Formula & Case & Method & Remark & Result \\
\hline
N_O in amorphous In-Ga-Zn-O (In:Ga:Zn = 1:4:1) & at an O site with original Ga–O bond lengths of 1.81, 1.93 and 1.94 Å & HSE06 (relaxed in HSE06) & a learned potential made the glass; not checked against measurements, and a related check on crystals missed; one site in one model; includes a lasting rearrangement of the glass & defect correlation energy U_eff -0.66 eV \\
near-interfacial C_i defect in the SiO$_2$-on-4H-SiC(11$\bar{2}$0) structure & 0.8 Å into the amorphous SiO2 from interface 1, bonded to 1 C + 1 O at charge +2, bonded to 1 C + 1 O + 1 Si at charge 0 & DFT-r2SCAN & one site in one model; the same calculation in HSE06 missed its lab check & disproportionation energy U_eff for 2 D^q → D^(q+1) + D^(q−1), q = +1 -1.30 eV \\
H interstitial near the m-HfO$_2$(001)/a-SiO$_2$ interface & host a-SiO$_2$, depth from interface 2: 3.2 Å, bonded neighbors: 1 O at q = +1, 1 Si at q = -1 & DFT-HSE06 & one site in one model; its depth differs with its charge; this method missed its lab check & disproportionation energy U_eff for 2 D^q → D^(q+1) + D^(q−1), q = 0 -2.58 eV \\
interstitial O in amorphous In-Ga-Zn oxide (In:Ga:Zn = 2:3:1) & at a site where it rests at charge 0 as a peroxide ion, with O bonded to Ga at 1.97 Å, In at 2.33 Å, In at 2.58 Å, and O bonded to In at 2.29 Å, In at 2.43 Å & DD-PBE0 & a learned potential made the glass; not checked against measurements, and a related check on crystals missed; a single hole may be bound too weakly; one site in one model & defect correlation energy U_eff -0.44 eV \\
O vacancy near the interface of HfO$_2$ on SiO$_2$ on Si(001) & bottom Si(001)/a-SiO$_2$ interface #4, 0.9 Å into the a-SiO$_2$, site bonded to 2 Si & HISS & one site in one model; not converged with the cell's size; the same calculation in HSE06 missed its lab check & disproportionation energy U_eff for 2 D^q → D^(q+1) + D^(q−1), q = +1 -0.98 eV \\
N on O's site in amorphous In-Ga-Zn oxide (In:Ga:Zn = 1:2:1) & at an O site originally bonded to Ga at 1.84 Å, Ga at 1.87 Å, Zn at 2.33 Å & DFT-HSE06 & a learned potential made the glass; not checked against measurements, and a related check on crystals missed; a single hole may be bound too weakly; one site in one model & defect correlation energy U_eff 0.47 eV \\
O-site N dopant in a-InGaZnO$_4$ & original O-site coordination: 1 Zn + 2 In at 1.96, 2.03 and 2.08 Å, respectively & DFT-r2SCAN & a learned potential made the glass; not checked against measurements, and a related check on crystals missed; a single hole may be bound too weakly; one site in one model; in a larger cell the conduction band may take its electrons; the holes would rather be in the valence band & defect correlation energy U_eff 1.43 eV \\
near-interface Si vacancy at SiO$_2$ on Si(001) (model 3) & 3.3 Å on the Si side of interface 2, site bonded to 4 Si atoms & DFT-r2SCAN & one site in one model; a nearby site is lower; a lower state of another sort isn't counted; the defect moves or rebonds away from this site; includes a wider rearrangement of the stack; the same calculation in HSE06 missed its lab check & disproportionation energy U_eff for 2 D^q → D^(q+1) + D^(q−1), q = -1 -0.47 eV \\
amorphous In-Ga-O (In:Ga = 1:1) containing one interstitial O$_2$ molecule & at a site beside a void where it rests at charge 0 as a triplet O2 molecule, with O bonded to In at 2.43 Å, and O bonded to In at 2.42 Å & DFT-r2SCAN & a learned potential made the glass; not checked against measurements, and a related check on crystals missed; one site in one model & defect correlation energy U_eff 0.59 eV \\
an N vacancy near the interface of Si3N4 on Si(001) & 2.4 Å into the amorphous Si3N4 from interface 1, at a site bonded to 3 Si & DFT-r2SCAN & one site in one model; includes a wider rearrangement of the stack; not converged with the cell's size; the same calculation in HSE06 missed its lab check & disproportionation energy U_eff for 2 D^q → D^(q+1) + D^(q−1), q = 0 -1.32 eV \\
Si dangling bond (backed by two N and one O) near the interface of SiO2 on Si3N4 & within non-crystalline Si$_3$N$_4$, 0.7 Å from interface no. 2 & DFT-HSE06 & one site in one model; its depth differs with its charge; this method missed its lab check & disproportionation energy U_eff for 2 D^q → D^(q+1) + D^(q−1), q = 0 0.33 eV \\
oxygen vacancy (V_O) close to the interface between amorphous Al$_2$O$_3$ and amorphous In$_3$GaZn$_2$O$_8$ & interface 1, depth 3.2 Å into a-Al$_2$O$_3$, 3 aluminum neighbors & DFT-HSE06 & one site in one model; not converged with the cell's size; a lower structure may be missing; this method missed its lab check & disproportionation energy U_eff for 2 D^q → D^(q+1) + D^(q−1), q = +1 -1.74 eV \\
oxygen interstitial defect in a-In-Zn-O, In/Zn = 5/1 & site hosting a peroxo group at defect charge 0, one O having In neighbors at 2.11 and 2.27 Å, its partner Zn at 2.15 Å and In at 2.23 and 2.23 Å & HISS & a learned potential made the glass; not checked against measurements, and a related check on crystals missed; a single hole may be bound too weakly; one site in one model & defect correlation energy U_eff -1.90 eV \\
an O vacancy near the interface of amorphous Al2O3 on amorphous InGaZn4O7 & 1.4 Å into the amorphous InGaZn4O7 from interface 2, at a site bonded to 2 In + 2 Zn & HISS & one site in one model; not converged with the cell's size; a lower structure may be missing; the same calculation in HSE06 missed its lab check & disproportionation energy U_eff for 2 D^q → D^(q+1) + D^(q−1), q = +1 -0.75 eV \\
molecular O$_2$ trapped interstitially in an amorphous In/Ga/Zn oxide, In:Ga:Zn = 1:3:2 & at the edge of a void, where it stays an S = 1 O$_2$ molecule at net charge 0, neither O attached to a metal atom & DD-PBE0 & a learned potential made the glass; not checked against measurements, and a related check on crystals missed; one site in one model & defect correlation energy U_eff 0.29 eV \\
O_i point defect near the interface of a-SiO$_2$ on a-InGaZnO$_4$ & 1.7 Å into the amorphous InGaZnO4 from interface 2, bonded to 1 O at charge +2, bonded to 1 Ga + 1 In + 1 Zn at charge -2 & HISS & one site in one model; not converged with the cell's size; the same calculation in HSE06 missed its lab check & disproportionation energy U_eff for 2 D^q → D^(q+1) + D^(q−1), q = +1 0.69 eV; disproportionation energy U_eff for 2 D^q → D^(q+1) + D^(q−1), q = 0 1.98 eV; disproportionation energy U_eff for 2 D^q → D^(q+1) + D^(q−1), q = -1 -1.47 eV \\
interstitial O in amorphous In-Ga-Zn oxide (In:Ga:Zn = 3:2:1) & at a site where it rests at charge 0 as a peroxide ion, with O bonded to Ga at 1.91 Å, In at 2.16 Å, and O bonded to Zn at 1.98 Å, Ga at 2.01 Å & DFT-r2SCAN & a learned potential made the glass; not checked against measurements, and a related check on crystals missed; a single hole may be bound too weakly; one site in one model & defect correlation energy U_eff -0.47 eV \\
O vacancy in the near-interface region of SiO$_2$ on strained Si$_{0.75}$Ge$_{0.25}$(110) (matched to Si) & interface 2, depth 5.5 Å into a-SiO$_2$, 2 silicon neighbors & HISS & one site in one model; not converged with the cell's size; the same calculation in HSE06 missed its lab check & disproportionation energy U_eff for 2 D^q → D^(q+1) + D^(q−1), q = +1 -1.01 eV \\
peroxide O-O dimer (self-trapped holes, defect charge +2) in amorphous In-Ga-O (1:2 In:Ga) & within a few Å of an O site at E$_V$, initially d(O–Ga) = 1.87 Å and d(O–In) = 2.02, 2.05 Å & HISS & a learned potential made the glass; not checked against measurements, and a related check on crystals missed; a single hole may be bound too weakly; one site in one model & defect correlation energy U_eff -1.51 eV \\
oxygen interstitial defect in a-In-Zn-O, In/Zn = 1/1 & at a site where it rests at charge 0 as a peroxide ion, with O bonded to Zn at 2.04 Å, In at 2.21 Å, Zn at 2.27 Å, and O bonded to Zn at 2.07 Å, In at 2.17 Å, Zn at 2.28 Å & DFT-r2SCAN & a learned potential made the glass; not checked against measurements, and a related check on crystals missed; a single hole may be bound too weakly; one site in one model; in a larger cell the conduction band may take its electrons & defect correlation energy U_eff 0.01 eV \\
interstitial H near the pseudomorphic Al$_{0.25}$Ga$_{0.75}$N/GaN(0001) interface & 5.2 Å into the Al0.25Ga0.75N from interface 2, the N face, (000-1), of GaN against Al0.25Ga0.75N, bonded to 1 Ga + 1 N at charge +1, bonded to 3 Ga at charge -1 & HISS & one site in one model; the same calculation in HSE06 missed its lab check & disproportionation energy U_eff for 2 D^q → D^(q+1) + D^(q−1), q = 0 -1.91 eV \\
self-trapped-hole peroxide state (q = +2) in a-In-Ga-Zn-O with In:Ga:Zn = 1:1:4 & localized within a few Å of a VBM O site, initial d(O–Zn) = 1.93, 1.98, 2.00, 2.04 Å & DFT-r2SCAN & a learned potential made the glass; not checked against measurements, and a related check on crystals missed; a single hole may be bound too weakly; one site in one model; a lower form of another sort isn't counted; the holes would rather be in the valence band & defect correlation energy U_eff -0.27 eV \\
self-trapped-hole peroxide state (q = +2) in a-In-Ga-Zn-O with In:Ga:Zn = 3:1:2 & on atoms no more than a few Å from an O site at the VB top that originally had 1.86 Å, 1.92 Å and 1.96 Å bonds to Zn & DD-PBE0 & a learned potential made the glass; not checked against measurements, and a related check on crystals missed; a single hole may be bound too weakly; one site in one model & defect correlation energy U_eff -0.38 eV \\
H_i point defect near the interface of a-Al$_2$O$_3$ on a-InGa$_3$Zn$_2$O$_8$ & amorphous InGa$_3$Zn$_2$O$_8$ layer, 3.0 Å away from interface 2, bonded to 1 oxygen when the charge is +1, and to 1 gallium and 1 indium when it is -1 & TASK & one site in one model; not converged with the cell's size; its depth differs with its charge; the same calculation in HSE06 missed its lab check & disproportionation energy U_eff for 2 D^q → D^(q+1) + D^(q−1), q = 0 -5.88 eV \\
an O vacancy near the interface of amorphous Al2O3 on amorphous SiO2 & 4.7 Å into the amorphous SiO2 from interface 1, at a site bonded to 2 Si & TASK & one site in one model; a lower state of another sort isn't counted; the same calculation in HSE06 missed its lab check & disproportionation energy U_eff for 2 D^q → D^(q+1) + D^(q−1), q = +1 -2.50 eV \\
molecular O$_2$ trapped interstitially in an amorphous In/Ga/Zn oxide, In:Ga:Zn = 2:1:3 & at the edge of a void, where it stays an S = 1 O$_2$ molecule at net charge 0, neither O attached to a metal atom & HSE06 (relaxed in HSE06) & a learned potential made the glass; not checked against measurements, and a related check on crystals missed; one site in one model & defect correlation energy U_eff -0.42 eV \\
amorphous Ga-Zn-O (Ga:Zn = 1:5) containing one interstitial O$_2$ molecule & at a site beside a void where it rests at charge 0 as a triplet O2 molecule, with O bonded to Zn at 2.44 Å, and O bonded to Zn at 2.40 Å & DD-PBE0 & a learned potential made the glass; not checked against measurements, and a related check on crystals missed; one site in one model & defect correlation energy U_eff 0.14 eV \\
amorphous In-Ga-O (In:Ga = 2:1) containing one interstitial O$_2$ molecule & void-adjacent site whose q = 0 configuration is triplet O$_2$ bound end-on to In, O–In = 2.62 Å, distal O not metal-bound & DFT-HSE06 & a learned potential made the glass; not checked against measurements, and a related check on crystals missed; one site in one model & defect correlation energy U_eff -0.12 eV \\